Simulation summary

Formula, Space group, Case, Method, Remark, Principal ⁹¹Zr hyperfine value (smallest in size) [MHz], Principal ⁹¹Zr hyperfine value (middle in size) [MHz], Principal ⁹¹Zr hyperfine value (largest in size) [MHz]
monoclinic ZrO2, P21/c, "Nb on Zr's site next to a vacancy of O, charge +2, spin 1/2, on the O site with 3 Zr at a mean 2.09 Å, about C1 symmetry, nucleus: Zr with 7 O at 2.05 to 2.28 Å, 3.4 Å from the atom with the most spin", HSE, hardly checked against measurements for such a metal; the isotropic part is numerically unsure by about 3 MHz; the isotropic part lacks core polarization, -11.5, -12.6, -14.8
monoclinic HfO2, P21/c, "Zr on Hf's site next to interstitial Cu, charge 0, spin 1/2, about C1 symmetry, nucleus: Zr with 7 O at 2.10 to 2.32 Å and 1 Cu at 2.55 Å, part of the defect and with the most spin", HSE, "hardly checked against measurements for such a metal; this charge is never the stable one; much of the isotropic part may be the PAW potential's error; the isotropic part is numerically unsure by about 3 MHz; the orbital term is left out, and may be large; the isotropic part lacks core polarization", -17.8, 18.8, 26.4